First-principles data

Compound	Symmetry	System	Theory	Result	experiment
rock-salt TaC	Fm-3m, No. 225	-	GGA-PBE	stiffness matrix element C44 178.2 GPa	C44 190 GPa (B1, single crystal, neutron data)
HfW2NbSe8	Pmm2, No. 25	-	rev-vdW-DF2	cell volume per atom 22 Å3/atom	-
MnY2BaO5	Immm, No. 71	-1.6% uniaxial strain along [100]	GGA-PBEsol	DOS near EF (about ±0.2 eV) 0.231 states/eV per atom; spin polarization P close to the Fermi level -50.70 %; largest local spin magnetic moment μ_spin 3.628 Bohr magnetons	-
Ga5InN6	R3, No. 146	-	GLLB-SC	computed E_gap 2.2 eV	-
NbGe2	Pnma	-	MACE-MPA-0 (machine-learned potential)	bulk modulus K 163 GPa	-
AlBN2	Cm, No. 8	+0.8% biaxial strain in the (100) plane	GGA-PBEsol	strain energy 1.875 meV/atom; mean in-plane stress (negative in compression) 4.339 GPa	-
GeWO5	Pm, No. 6	-	GGA-PBEsol	enthalpy of formation -1.8 eV atom⁻¹	-
YIn4N5	I4/m	+0.75% biaxial strain in the (001) plane	DFT-LDA	directional harmonic mean hole mass ⟨1/mh*⟩⁻¹ 0.544 mₑ	-